Simulation summary

PET-OMAD-S (machine-learned potential) gives RbAu3NI (P3m1) a lowest Γ-point phonon frequency excluding acoustic modes (imaginary reported as negative) of 31.52 1/cm. DFT (PBE) predicts that rhombohedral SnC (No. 166) has a lowest Γ-point phonon frequency excluding acoustic modes (imaginary reported as negative) of 76.17 1/cm. PET-OMat-S (machine-learned potential) predicts that orthorhombic Ba₂PbSb₂ (No. 36) has a lowest Γ-point phonon frequency excluding acoustic modes (imaginary reported as negative) of 34.70 1/cm. DFT (PBEsol) gives Ag2MgC2O6 (R-3) a lowest Γ-point phonon frequency excluding acoustic modes (imaginary reported as negative) of 67.88 1/cm, an orientationally averaged electronic relative permittivity εr,∞ of 3.733 and a zero-frequency electronic refractive index (directional average) of 1.932. DFT (PBE) predicts that rhombohedral Al₂PAs (No. 160) (at 2 GPa) has a lowest Γ-point phonon frequency excluding acoustic modes (imaginary reported as negative) of 86.85 1/cm. DFT-LDA gives tetragonal Sr₂HfSnO₆ (No. 87) a lowest Γ-point phonon frequency excluding acoustic modes (imaginary reported as negative) of -59.93 1/cm. MACE-MPA-0 (machine-learned potential) gives trigonal HfV₂C₂Si (No. 156) a lowest Γ-point phonon frequency excluding acoustic modes (imaginary reported as negative) of 102.7 1/cm. PET-OMat-S (machine-learned potential) gives orthorhombic Sc₂Sb₂SeSTe₄ (No. 44) a lowest Γ-point phonon frequency excluding acoustic modes (imaginary reported as negative) of -132.1 1/cm.